Simulation summary

Within MACE-MPA-0 (machine-learned potential), As1 Bi1 La6 P4 [C2/m] is found to have a formation energy from the elements of -1.47 eV/atom.
Ta2Cr3Fe intermetallic [R-3m] was studied in optPBE-vdW (remark: doubtful: it includes the strain energy of another functional's geometry), where its formation energy from the elements equals -0.09 eV/atom.
Within DFT (LDA), Au8Zn2Al intermetallic [C2/m] (remark: doubtful: it includes the strain energy of another functional's geometry) is found to have a formation energy from the elements of -0.20 eV/atom.
Ti2NbVSi4 (titanium niobium vanadium silicide) [Pmmm] was studied in WC (remark: doubtful: it includes the strain energy of another functional's geometry), where its formation energy from the elements equals -0.49 eV/atom.
Within PET-OMat-S (machine-learned potential), Ba1 Pt1 S6 Te1 [P-31c] is found to have a formation energy from the elements of -0.42 eV/atom.
Within RPA@PBEsol, Co4Au intermetallic [I4/m] (moments aligned ferromagnetically) (remark: doubtful: it includes the strain energy of another functional's geometry) is found to have a formation energy from the elements of 0.10 eV/atom.
Ni5CuAl4 [P4/mmm] was studied in DFT-HSE06, where its formation energy from the elements equals -0.58 eV/atom.
Within DFT (LDA), F3 Ge3 N1 O4 [R3] (remark: doubtful: it includes the strain energy of another functional's geometry) is found to have a formation energy from the elements of -1.47 eV/atom.
Within DFT-HSE06, KSrBi intermetallic [P4/nmm] is found to have a formation energy from the elements of -0.77 eV/atom.
NaHSe (sodium hydrogen selenide) [Ama2] was studied in rev-vdW-DF2, where its formation energy from the elements equals -0.57 eV/atom. Measurements on NaHSe (II, R-3m) find a formation enthalpy of -27.8 kcal/mol.
Within DFT-r2SCAN, Co2Ag2Sn3 intermetallic [Amm2] (remark: doubtful: it includes the strain energy of another functional's geometry) is found to have a formation energy from the elements of 0.35 eV/atom.
Ag2 Hg1 Se1 Si1 Te3 [Cm] (Cm ordered phase, 50% dissimilar pairs) was studied in DFT-r2SCAN, where its formation energy from the elements equals -0.09 eV/atom.